Calculated properties

| crystal | symmetry | method | result |
|---|---|---|---|
| CuPt₄Ni₂Co | #99 | r2SCAN meta-GGA | C11 392 GPa; C12 128 GPa; C13 182 GPa; C33 286 GPa; C44 118 GPa; C66 67.5 GPa |
| C16H12F3NO2 | P-1 | r²SCAN+rVV10 | occupation n_2p per C atom 2.7; mean energy of the filled carbon 2p states measured from the valence band edge -4.94 eV; occupation n_1s per H atom 0.7; mean energy of the filled hydrogen 1s states measured from the valence band edge -5.55 eV; occupation n_2p per O atom 4.3; mean energy of the filled oxygen 2p states measured from the valence band edge -4.24 eV |
| C₅H₅CoN₇O₂ | #14 | r²SCAN+rVV10 | occupation n_3d per Co atom 7.3; mean energy of the filled cobalt 3d states measured from the valence band edge -1.88 eV; occupation n_2p per C atom 2.5; mean energy of the filled carbon 2p states measured from the valence band edge -5.76 eV; occupation n_2p per O atom 4.8; mean energy of the filled oxygen 2p states measured from the valence band edge -4.97 eV |
| ZnMoNb₆ | #139 | r2SCAN meta-GGA | L* (CIELAB colour) 84; redness (a*) 4; CIELAB b* (+ yellow, − blue) 5; CIE 1976 a,b chroma 7 |
| MnCrNb₂ | #123 | r2SCAN meta-GGA | interband ε2 at 0.5 eV 27; interband ε2 at 0.75 eV 29; interband ε2 at 1 eV 24; interband ε2 at 1.25 eV 25; interband ε2 at 1.5 eV 27; interband ε2 at 2 eV 31 |
| ordered K₀.₅Li₀.₅NH₂SO₃ | #4 | r2SCAN meta-GGA | C44 16.0 GPa; C55 14.2 GPa; C66 14.7 GPa; C15 1.7 GPa; C25 1.0 GPa; C35 0.0 GPa |
| NdBN₂ | #167 | r²SCAN shifted to the HSE06 gap | RI (long-wavelength limit) 2.39; clamped-ion dielectric permittivity ε(∞) 5.69; n at 589 nm 2.48; static electronic birefringence 0.084; Δn at 589 nm 0.088; Abbe number 19 |
| Pt₄TiCa₂Si₃ | #115 | r2SCAN meta-GGA | volume-specific absorption cross-section σ_abs/V of a small sphere in H₂O (400–700 nm) 17 μm²/μm³; volume-specific absorption cross-section σ_abs/V of a small sphere in H₂O (700–1350 nm) 7.8 μm²/μm³ |
| Yb3AuIn3Ge2 | P-62m | r2SCAN meta-GGA | N(EF) 0.39 per eV per atom |
| Ba2Ag3In2 | Cmcm | r2SCAN meta-GGA | volume per atom 28.9 Å³/atom |
| GaRh₉W₂ | #123 | r2SCAN meta-GGA | volume per atom 14.0 Å³/atom |
| Rh₃CeB₂ | #191 | r2SCAN meta-GGA | width of the photon-energy range with hyperbolic dispersion 0.00 eV; mean imaginary part of the interband dielectric function from 800 to 2500 nm 32 |
| Y₂CoS₂O₁₄Te₂ | #2 | r²SCAN+U | magnetic moment per atom 0.14 μB per atom |
| Fe₂ZnF₆ | #136 | r²SCAN+U | volume per atom 12.0 Å³/atom |
| Sn₅Pd₃Sr₂ | #72 | r2SCAN meta-GGA | zz component of the Sr electric-field-gradient tensor in its principal axis system 1.67 ×10²¹ V/m²; (Vxx − Vyy)/Vzz at the Sr site 0.83; Sr NQCC (absolute value) 12.3 MHz; highest Sr NQR frequency 1.93 MHz |
| ZnTi₅ | #65 | r2SCAN meta-GGA | occupation n_3d per Ti atom 3.0; occupied Ti 3d band centre relative to EF -1.27 eV; occupation n_3d per Zn atom 9.9; occupied Zn 3d band centre relative to EF -7.02 eV |